DFT results

At the r2SCAN on HSE06 geometries level, the Vac_{Al}-Mg_{Al} complex in AlN (aluminum nitride) (charge -1, spin 3/2, about Cs symmetry, nucleus: N with 2 Al at 1.83 Å and 1 Mg at 2.02 Å, with the most spin) shows a ¹⁴N quadrupole coupling constant e²qQ/h of 5.51 MHz and a Voronoi spin population of the atom of 0.790 electrons.
According to PBEsol on HSE06 geometries, N on O's site next to Si on Zr's site in monoclinic ZrO2 (P21/c) (charge +2, spin 1/2, on the O site with 3 Zr at a mean 2.09 Å, about C1 symmetry, nucleus: N with 1 O at 1.36 Å, 1 Si at 1.84 Å and 1 Zr at 2.24 Å, part of the defect and with the most spin) (remark: the sign means little, as η is near 1) has a ¹⁴N quadrupole coupling constant e²qQ/h of -4.65 MHz.
According to DD-PBE0 on HSE06 geometries, the Zn_{Ga}-Cd_{Ga} complex in GaN (gallium nitride) (charge -1, spin 1/2, about C1 symmetry, nucleus: N with 3 Ga at 1.92 to 1.93 Å and 1 Zn at 2.02 Å, 3.07 Å from the atom with the most spin) (remark: the sign means little, as η is near 1) has a ¹⁴N quadrupole coupling constant e²qQ/h of -0.32 MHz.
At the r2SCAN on HSE06 geometries level, the N_{O}-Ca_{Hf} complex in monoclinic hafnium oxide (P2₁/c) (charge +2, spin 1/2, on the O site with 3 Hf at a mean 2.08 Å, about C1 symmetry, nucleus: N with 2 O at 1.35 to 1.36 Å, 2 Hf at 2.38 to 2.60 Å and 1 Ca at 2.49 Å, part of the defect and with the most spin) shows a ¹⁴N quadrupole coupling constant e²qQ/h of 4.99 MHz and a Voronoi spin population of the atom of 0.607 electrons.
At the r2SCAN on HSE06 geometries level, the Hᵢ-C_{B} complex in cubic BN (boron nitride) (F-43m) (charge +1, spin 1/2, about C3v symmetry, nucleus: N with 4 B at 1.53 to 1.57 Å, 3.69 Å from the atom with the most spin, mean of 3 alike) shows a ¹⁴N quadrupole coupling constant e²qQ/h of 0.14 MHz and a Voronoi spin population of the atom of 0.008 electrons.
According to r2SCAN on HSE06 geometries, the N_{O}-Hf_{Si} complex in quartz (silica) (P3₂21) (charge +1, spin 1, about C1 symmetry, nucleus: N with 1 Si at 1.81 Å and 1 Hf at 2.33 Å, part of the defect and with the most spin) has a ¹⁴N quadrupole coupling constant e²qQ/h of -4.66 MHz and a Voronoi spin population of the atom of 1.818 electrons.
At the r2SCAN on HSE06 geometries level, interstitial N in bixbyite In2O3 (Ia-3) (charge +2, spin 1/2, about C1 symmetry, nucleus: N with 2 O at 1.34 Å and 1 In at 2.29 Å, part of the defect and with the most spin) shows a ¹⁴N quadrupole coupling constant e²qQ/h of 4.86 MHz and a Voronoi spin population of the atom of 0.630 electrons.
At the r2SCAN on HSE06 geometries level, the N_{O}-N_{O} complex in zircon (ZrSiO₄) (charge +1, spin 1/2, about C1 symmetry, nucleus: N with 1 N at 1.36 Å, 1 Si at 1.77 Å and 2 Zr at 2.25 to 2.43 Å, part of the defect, 1.36 Å from the atom with the most spin) (remark: a lower, rearranged state exists) shows a ¹⁴N quadrupole coupling constant e²qQ/h of 4.21 MHz and a Voronoi spin population of the atom of 0.238 electrons.
At the r2SCAN on HSE06 geometries level, an Ag_{Si} center in beta-silicon nitride (P6₃/m) (charge -2, spin 1/2, about Cs symmetry, nucleus: N with 2 Si at 1.65 Å and 1 Ag at 2.05 Å, 2.05 Å from the atom with the most spin) shows a ¹⁴N quadrupole coupling constant e²qQ/h of -1.86 MHz and a Voronoi spin population of the atom of 0.100 electrons.
At the r2SCAN on HSE06 geometries level, the N_{O}-Al_{Si} complex in sinoite (disilicon dinitride oxide) (charge 0, spin 1, about C1 symmetry, nucleus: N with 2 Si at 1.69 Å and 1 Al at 1.79 Å, 2.89 Å from the atom with the most spin, mean of 2 alike) (remark: the sign means little, as η is near 1) shows a ¹⁴N quadrupole coupling constant e²qQ/h of -1.12 MHz.
At the r2SCAN on HSE06 geometries level, the Oᵢ-N_{Ge} complex in Ge (germanium) (at the measured lattice, charge 0, spin 1/2, about C1 symmetry, nucleus: N with 3 Ge at 1.92 to 1.97 Å, part of the defect, 3.03 Å from the atom with the most spin) shows a ¹⁴N quadrupole coupling constant e²qQ/h of -3.56 MHz and a Voronoi spin population of the atom of 0.100 electrons.
According to HSE06 hybrid DFT, the Nᵢ-Ti_{Si} complex in 4H-silicon carbide (4H polytype, charge 0, spin 1/2, on the quasi-cubic site of Si, about Cs symmetry, nucleus: N with 1 C at 1.34 Å, 1 Si at 1.67 Å and 1 Ti at 1.92 Å, part of the defect and with the most spin) (remark: the sign means little, as η is near 1) has a ¹⁴N quadrupole coupling constant e²qQ/h of 1.98 MHz and an EFG asymmetry parameter η of 0.97.